Calculated properties

Calculations on CoNi<sub>3</sub>Si<sub>8</sub> [Imma, No. 74] with SevenNet-l3i5 (machine-learned potential) yield an E<sub>form</sub> of -0.40 eV atom⁻¹.

Experimentally, unstrained NiO (trigonal, R-3m) has a density of 6.853 g/cm³ (300 K, X-ray density). Experimentally, unstrained NiO (β, trigonal, R-3m) has a = 2.952, c = 7.243 Å. With GGA-PBEsol, we obtain for nickel monoxide (NiO) [R-3m, No. 166] (biaxially strained by -2.4% in the (11-20) plane) a c of 6.920 Å, a theoretical density of 7.251 g/cm^3, a nearest-neighbor distance averaged over all atoms of 2.011 Å, a shortest Ni–neighbor distance in the first coordination shell of 2.011 Å, a d<sub>max</sub> from Ni to its first coordination shell of 2.064 Å and a perpendicular strain ε<sub>⊥</sub> along the (11-20) normal of 2.702 %.

With r²SCAN, we obtain for Sr2Tl2NP [Pmmm] an E<sub>form</sub> of -0.18 eV atom⁻¹.

With GGA-PBEsol, we obtain for Sb2GaP2As [Imm2] a lowest zone-center optical phonon frequency (negative if imaginary) of 48.12 cm⁻¹.

Calculations on K2AgSbBr6 [Fm-3m] (at 2 GPa) with GGA-PBEsol yield a calculated smallest valence-to-conduction band gap at the same k-point of 1.845 eV.

With SCAN, we obtain for ordered Ta<sub>0.5</sub>Nb<sub>0.5</sub>N [Pmm2, No. 25] a cell volume per atom of 10.7 A^3/atom.

With PBE+D3(BJ), we obtain for ScAu<sub>2</sub>P<sub>2</sub>As [P-6m2, No. 187] a theoretical density of 7.392 g/cm^3, a nearest-neighbor distance averaged over all atoms of 2.406 Å, an a-axis length of 4.356 Å, a c of 7.872 Å and a ⟨d<sub>NN</sub>⟩ (Au site, 4-fold coordination) of 2.542 Å.

With GGA-PBEsol, we obtain for Fe2CoMn [R3m] (-0.5% biaxial strain in the (0001) plane) (remark: doubtful) a N(E) within ~0.2 eV of E<sub>F</sub> of 1.398 states/eV per atom, an average Fermi velocity of 2.491 10⁵ m/s, a spin polarization near the Fermi level of -4.67 % and a max. atomic spin moment m<sub>s</sub> of 2.219 μ_B.